First-principles data

When nitrogen at the oxygen position (next to 1 Hf, 1 Ti and 1 Zr) in ordered Hf₀.₅Zr₀.₂₅Ti₀.₂₅O₂ [C222, orthorhombic] (1 in 32) is calculated with DFT-r2SCAN (remark: doubtful: it includes the strain energy of another functional's geometry), the energy of substitution is 5.30 eV.

When hafnium at the tantalum position in ZrTiTaN₃ [P3m1, trigonal] (1 in 4) is calculated with MACE-MPA-0 (machine-learned potential), the energy of substitution is -1.64 eV.

When lead at the titanium position (site 2 of 2) in Ti₂HfCN₂ [Imm2, orthorhombic] (1 in 10) is calculated with PET-MAD-S 1.6 (machine-learned potential), the energy of substitution is 7.78 eV.

We ran DFT-PBE on antimony at the germanium position (site 6 of 7) in ordered Ge₀.₈₇₅Sn₀.₁₂₅ [P3m1, trigonal] (1 in 28) (remark: doubtful) and found that its energy of substitution is 0.37 eV.

When oxygen at the nitrogen position (site 4 of 8) in ordered Si₀.₅Ge₂.₅N₄ [Pm, monoclinic] (1 in 16) is calculated with DFT-PBEsol (remark: doubtful), the energy of substitution is -0.44 eV.

We ran MACE-MPA-0 (machine-learned potential) on carbon at the arsenic position in a sheet of BAs (1 in 16) and found that its energy of substitution is 0.38 eV.

We ran DFT-PBE on scandium at the zirconium position (site 1 of 2) in ZrSiC₂ [P3m1, trigonal] (1 in 8) (remark: doubtful: it includes the strain energy of another functional's geometry) and found that its energy of substitution is 0.79 eV.

When Sn substituting for Ga in InGa3As4 [P-43m] (1 in 12) is calculated with AM05 (remark: doubtful: it includes the strain energy of another functional's geometry), the energy of substitution is 1.20 eV.

When Zn substituting for B (site 4 of 4) in AlB4N4P [R3m] (1 in 16) is calculated with DFT (LDA) (remark: doubtful: it includes the strain energy of another functional's geometry), the energy of substitution is 3.54 eV.

We ran AM05 on calcium at the strontium position in Sr₂TiNbO₆ [I4/m, tetragonal] (1 in 6) (remark: doubtful: it includes the strain energy of another functional's geometry) and found that its energy of substitution is 0.47 eV.

When bismuth at the tin position in ordered MgSn₀.₅Si₀.₅N₂ [C2, monoclinic] (1 in 4) is calculated with SCAN (remark: doubtful: it includes the strain energy of another functional's geometry), the energy of substitution is 2.99 eV.

When gallium at the beryllium position in α-quartz BeF₂ (1 in 9) is calculated with DFT (LDA) (remark: doubtful: it includes the strain energy of another functional's geometry), the energy of substitution is 4.78 eV.